Simulation summary

We ran r2SCAN+rVV10 on P-43m Cu3NbS4(110) grown on Pnma YCrO3(001) and found that its work of separation per unit area is 1.15 J m⁻² and its interfacial dipole energy is 2.19 eV.
When P4/nmm AgLaOS(001) on Fm-3m ScN(100) is calculated with r2SCAN+rVV10, the work of separation per unit area is 0.95 J m⁻² and the interfacial dipole energy is 1.36 eV.
When Pnnm CaCl2(110) on I-42d SiO2(100) is calculated with r2SCAN+rVV10, the work of separation per unit area is 0.60 J m⁻² and the interfacial dipole energy is 0.64 eV.
When an Al3Sc(111)/α-cristobalite-structured SiO2(001) stack is calculated with r2SCAN+rVV10 (remark: this method failed its lab check), the interface separation energy is 0.67 J m⁻², the Wad (capped at 2γ_metal) is 0.67 J m⁻² and the Young contact angle θY is 124 °.
When Fm-3m PaN(100) on Fd-3m MgAl2O4(100) is calculated with r2SCAN+rVV10 (remark: this method failed a lab check: work of separation), the work of separation per unit area is 1.62 J m⁻².
When P63/mmc GaSe(0001) on F-43m BP(111)B is calculated with r2SCAN+rVV10, the work of separation per unit area is 0.25 J m⁻², the shortest film–substrate distance is 2.92 Å and the interfacial dipole energy is -0.43 eV.
When P-62m TaN(10-10) grown on P-3m1 SnSe2(0001) is calculated with r2SCAN+rVV10 (remark: this method failed a lab check: work of separation), the work of separation per unit area is 2.24 J m⁻².
When Fm-3m RbI(110) grown on Pn-3m SiC2N4(110) is calculated with r2SCAN+rVV10, the work of separation per unit area is 0.13 J m⁻², the shortest film–substrate distance is 3.12 Å and the interfacial dipole energy is 0.08 eV.
When P3221 SiO2(10-10) grown on Fdd2 PdF4(100) is calculated with r2SCAN+rVV10, the work of separation per unit area is 1.69 J m⁻².
We ran r2SCAN+rVV10 on Fd-3m Si(111) grown on F-43m BAs(110) and found that its work of separation per unit area is 1.84 J m⁻² and its interfacial dipole energy is -0.09 eV.
We ran r2SCAN+rVV10 on P3221 SiO2(01-11) grown on P3121 AlAsO4(01-12) and found that its work of separation per unit area is 2.04 J m⁻² and its interfacial dipole energy is 0.09 eV.
We ran r2SCAN+rVV10 on Im-3 CoSb3(110) grown on P-4m2 CdZnTe2(100) [zincblende (110)] and found that its work of separation per unit area is 0.54 J m⁻² and its interfacial dipole energy is 0.08 eV.
When P63/mmc InGaO3(0001) on Cmc21 Si2N2O(100) is calculated with r2SCAN+rVV10, the work of separation per unit area is 2.64 J m⁻² and the interfacial dipole energy is 0.55 eV.
When R-3 Ba2BiSbO6(01-12) grown on Pm-3m SrTiO3(100) is calculated with r2SCAN+rVV10, the work of separation per unit area is 1.48 J m⁻² and the interfacial dipole energy is -0.58 eV.
We ran r2SCAN+rVV10 on P4mm BaTiO3(100) on Cmce Ba2PdF6(100) and found that its work of separation per unit area is 1.57 J m⁻² and its interfacial dipole energy is 0.97 eV.
We ran r2SCAN+rVV10 on P-6m2 MoP(10-11) grown on R3m NiS(11-20) and found that its work of separation per unit area is 2.47 J m⁻², its shortest film–substrate distance is 2.27 Å and its CPD is -1.30 eV.
We ran r2SCAN+rVV10 on P21212 Pd7Se4(100) on I4/mcm Ba3SiO5(001) (remark: this method failed a lab check: work of separation) and found that its work of separation per unit area is 0.94 J m⁻².
We ran r2SCAN+rVV10 on I41md TaAs(001) on P63/mmc RhTe(10-10) (remark: the work of separation and contact potential missed their lab checks) and found that its work of separation per unit area is 0.83 J m⁻² and its CPD is -0.50 eV.
When P21/c XeF4(10-2) grown on I4mm Pb2ZrTiO6(100) [perovskite (110)] is calculated with r2SCAN+rVV10, the work of separation per unit area is 1.91 J m⁻² and the interfacial dipole energy is 2.60 eV.
When P63/mmc AuSn(10-11) grown on C2/m CuNbO3(110) is calculated with r2SCAN+rVV10 (remark: this method failed a lab check: work of separation), the work of separation per unit area is 0.63 J m⁻².
When Pm-3m YMg(100) grown on I41md NbAs(001) is calculated with r2SCAN+rVV10 (remark: the work of separation and contact potential missed their lab checks), the work of separation per unit area is 2.44 J m⁻², the shortest film–substrate distance is 2.74 Å and the CPD is -1.41 eV.
We ran r2SCAN+rVV10 on Fd-3m ZnAl2O4(100) grown on R-3m NaInSe2(10-14) and found that its work of separation per unit area is 0.90 J m⁻² and its interfacial dipole energy is 0.09 eV.
When P63/mmc AgAlO2(10-10) on Fd-3m ZnGa2O4(100) is calculated with r2SCAN+rVV10, the work of separation per unit area is 0.73 J m⁻².
When P3221 SiO2(01-11) grown on I23 Bi12GeO20(100) is calculated with r2SCAN+rVV10, the work of separation per unit area is 1.36 J m⁻² and the interfacial dipole energy is 2.17 eV.